Compound  Symmetry  Theory  Result
Sb2SiO5  C2/c, #15  r²SCAN+rVV10 with the gap of HSE06, with independent particles  thin-film extinction coefficient (k) at λ = 193 nm 0.85; film refractive index at 193 nm 2.47
BaRe2O6  Pbam, #55  r²SCAN, with independent particles  thin-film extinction coefficient (k) at λ = 193 nm 0.46; film refractive index at 193 nm 1.70
TaIr3B4  P63/m, #176  r²SCAN, with independent particles  thin-film extinction coefficient (k) at λ = 193 nm 2.09; film refractive index at 193 nm 2.27; thickness needed to block 193 nm light to OD 3 50 nm
HfIr3B4  P63/m, #176  r²SCAN, with independent particles  thin-film extinction coefficient (k) at λ = 193 nm 2.06; film refractive index at 193 nm 2.12; thickness needed to block 193 nm light to OD 3 51 nm
Ba3GaN3H2  P21, #4  r²SCAN with the gap of HSE06, with independent particles  thin-film extinction coefficient (k) at λ = 193 nm 1.41; film refractive index at 193 nm 2.20
CsTi2SbO6  P-1, #2  r²SCAN with the gap of HSE06, with independent particles  thin-film extinction coefficient (k) at λ = 193 nm 1.05; film refractive index at 193 nm 2.16
Ba3RuH6O  P4/mbm, #127  r²SCAN with the gap of HSE06, with independent particles  thin-film extinction coefficient (k) at λ = 193 nm 1.26; film refractive index at 193 nm 2.33
InAlO3  P63/mmc, #194  r²SCAN with the gap of HSE06, with independent particles  thin-film extinction coefficient (k) at λ = 193 nm 0.32; film refractive index at 193 nm 2.12
KBaYS3  C2/m, #12  r²SCAN with the gap of HSE06, with independent particles  thin-film extinction coefficient (k) at λ = 193 nm 1.13; film refractive index at 193 nm 2.43
AuO  P21/c  r²SCAN with the gap of HSE06, with independent particles  thin-film extinction coefficient (k) at λ = 193 nm 1.32; film refractive index at 193 nm 2.12
TiVSiO6  P42nm, #102  r²SCAN+U with the gap of HSE06, with independent particles  thin-film extinction coefficient (k) at λ = 193 nm 1.12; film refractive index at 193 nm 2.03
Co2Al2Si  P-3m1, #164  r²SCAN, with independent particles  thin-film extinction coefficient (k) at λ = 193 nm 2.44; film refractive index at 193 nm 1.74; thickness needed to block 193 nm light to OD 3 44 nm
La2FeRhO6  P21/c  r²SCAN with the gap of HSE06, with independent particles  thin-film extinction coefficient (k) at λ = 193 nm 0.94; film refractive index at 193 nm 2.06
KMo3S3  P63/m, #176  r²SCAN, with independent particles  thin-film extinction coefficient (k) at λ = 193 nm 2.00; film refractive index at 193 nm 1.71
Bi4AsO4Te  Cmmm  r²SCAN, with independent particles  thin-film extinction coefficient (k) at λ = 193 nm 1.97; film refractive index at 193 nm 1.20; thickness needed to block 193 nm light to OD 3 57 nm
ordered CsInTe0.5S1.5  C2/c, #15  r²SCAN+rVV10 with the gap of HSE06, with independent particles  thin-film extinction coefficient (k) at λ = 193 nm 1.54; film refractive index at 193 nm 2.39